Calculated properties

According to HSE06 hybrid DFT, Ba6SnNb4O18 (space group R-3m) has a calculated band-gap energy of 4.9 eV.

At the r2SCAN meta-GGA level, the (101̄) Zr₂TiO₆ surface (space group P2₁/c, #14) shows an E_surf of 1.1 J m⁻².

According to r2SCAN meta-GGA, VBe₄ (space group I4/mmm, #139) has a bulk modulus of 141 GPa.

At the r2SCAN, against HSE06's band edges level, Cr on Bi's site in BiTaO4 (space group Pnna) shows a donor level below the CBM of 2.70 eV, an acceptor CTL w.r.t. VBM of 3.21 eV and a trap depth of the deepest defect level, relative to the nearest band edge of 1.75 eV.

According to r2SCAN meta-GGA, the (012) surface of Zr2NiGe (space group P21/m) (no spin) has a work function Φ of 4.1 eV.

At the r2SCAN meta-GGA level, ReO3-type uranium(VI) oxide shows a bulk modulus of 162 GPa.

At the r2SCAN+U level, CuMnO2 (space group C2/m) shows a calculated band-gap energy of 1.1 eV.

According to r2SCAN+rVV10, the (021) surface of Ca3Ni3Zn (space group Cmcm) (no spin) has an E_surf of 0.9 J m⁻².